Calculated properties

Calculations on vacancy-mediated Sn diffusion in hafnium carbide (HfC) (Fm-3m) (on Hf's site, paired with a vacancy of Hf, rich limits set by the pure elements or spontaneous vacancies, ignoring other compounds) with optB86b-vdW on r2SCAN geometries (remark: the same calculation in r2SCAN missed its lab check; a lower resting form isn't counted; a lower path may be missing; diffusion in real samples may be far faster) yield an activation energy of diffusion with equilibrium vacancies, Hf-rich of 12.25 eV and an activation energy of diffusion with equilibrium vacancies, C-rich of 10.83 eV.